Simulation summary

- the bcc Mo(110) / Ca-terminated CrB-type CaSi(010) junction, listed from the bottom up, matched at 15:6 surface cells, strained by up to 0.5%, each crystal's close-packed rows turned from the last one's by 19°: r2SCAN + Landauer transport (remark: this method missed its lab check on sharp joins of pure metals; an idealized interface; may not be converged; sensitive to the cell, as the crystal has few channels; a lower structure may exist) specific resistance 9.65 fΩ m², mean electron reflection probability (incident from the lower Mo) 93.3 %, mean electron reflection probability (incident from the upper CaSi) 53.4 %, Landauer conductance per area 0.07606 ×10¹⁵ S/m²
- low-density a-InGaZnO4 (ρ = 5.24 g/cm³), In atom (bonded to 5 O; 3.56 Å from the defect) at an O vacancy holding one H (charge -1; as H on metal; the missing O was bonded to 2 In and 1 Zn; nearest metals In at 1.6 Å, In at 1.8 Å, Zn at 2.2 Å, Zn at 2.6 Å and In at 3.4 Å): HSE06 on r2SCAN geometries (remark: such values missed their lab check, which had only other elements; a learned potential made the glass; metals trap two of the electrons, and in HSE06 such forms are almost never as stable as charge +1) quadrupole coupling C_Q of ¹¹⁵In -420 MHz